Cs2Mo2O7 [C2/m] / HSE06 / theoretical band gap 5.16 eV
TiVCu4Al2 [P4/mmm] / r²SCAN / plasma frequency 2.34 eV / rms Fermi velocity 2.46 ×10⁵ m/s / resistivity times mean free path 23.5 ×10⁻¹⁶ Ω m² / lowest plasma frequency 2.30 eV / highest plasma frequency 2.41 eV / resistivity times mean free path along best axis 22.3 ×10⁻¹⁶ Ω m²
LaAsS3 [P21/m] / r²SCAN (remark: elastically unstable) / elastic constant (C11) 130 GPa / elastic constant (C12) 28.1 GPa / elastic constant (C13) 34.9 GPa / elastic constant (C22) 116 GPa / elastic constant (C23) 31.4 GPa / elastic constant (C33) 79.0 GPa
K4CdO3 [Cc] / r²SCAN shifted to the HSE06 gap / refractive index at long wavelengths 1.75 / electronic permittivity 3.05 / refractive index at 589 nm 1.84 / birefringence at long wavelengths 0.099 / birefringence at 589 nm 0.148 / onset of direct absorption at 1 per μm 2.62 eV
W3MoFe8 [P3m1] / r²SCAN / net moment 1.75 μB/atom
BaPtCuGa [R3m] / r²SCAN / permittivity at 633 nm (ε1) -5.9 / permittivity at 633 nm (ε2) 8.9
K4Au6S5 [P-62c] / r²SCAN+rVV10 shifted to the HSE06 gap / theoretical onset above band gap 0.55 eV / onset of direct absorption at 10 per μm 3.36 eV / direct absorption at 589 nm 0.00 per μm / efficiency of an ideal solar cell 0.5 μm thick by direct absorption 8.6 %
ZnMnIn4S8 [Cm] / r²SCAN+rVV10 / mean spins with what they induce (Mn) 5 μB
Ta14WMo [P4/mmm] / r²SCAN / interband ε2 (3 eV) 17 / interband ε2 (5 eV) 16
CsMgRuCl6 [P312] / HSE06 / theoretical band gap 2.17 eV
Ba2AuScO6 [R-3m] / r²SCAN / electron mass (in the ab plane) 22 m_e
Ta2Ru6C [Fm-3m] / r²SCAN / shear modulus 167 GPa / Young's modulus 425 GPa / Poisson ratio 0.27 / density 13.4 g/cm³ / hydrostatic bulk modulus 311 GPa / universal anisotropy index 0.33
BaLaAuTeSe2 [Cmcm] / r²SCAN+rVV10 / mean electron mass 0.84 m_e
Cr2Pd4Au3 [C2/m] / r²SCAN / states at the Fermi level 0.53 per eV per atom
CaGa3(BO3)4 [R32] / HSE06 / sizes of the largest moments within atomic spheres (O) 0.10 μB
Ag2VO2(PO4) [C2/m] / r²SCAN / mean Bader basin volume (Ag) 18.0 Å³ / mean Bader basin volume (V) 6.6 Å³ / mean Bader basin volume (P) 2.7 Å³ / mean Bader basin volume (O) 12.8 Å³